crystal	symmetry	system	theory	remark	result
corundum-type Ga₂O₃	-	Hᵢ defect, optimal growth conditions for forming the defect	r²SCAN with HSE06 band edges	-	formation energy at the VBM for charge state +1 -1.76 eV; formation energy at the VBM for charge state 0 2.85 eV; formation energy at the VBM for charge state -1 7.84 eV
Ba₃Bi₂(PO₄)₄	#15	Cl_O defect, 8f (0.07, 0.09, 0.05), growth conditions giving the lowest defect formation energy	r²SCAN with HSE06 band edges	-	formation energy at the VBM for charge state +1 -1.30 eV; formation energy at the VBM for charge state 0 2.58 eV; formation energy at the VBM for charge state -1 6.98 eV
BaCa2Si3O9	P-1	La on Ca's site, site 2i at 0.27 0.22 0.49, in the growth that favours it most	r²SCAN with HSE06 band edges	further charges may be stable	formation energy at the VBM for charge state +1 -4.01 eV; formation energy at the VBM for charge state -1 7.59 eV
α-Ge₃N₄	-	Geᵢ defect, in equilibrium with the host's decomposition products	r²SCAN with HSE06 band edges	-	formation energy at the VBM for charge state -2 11.26 eV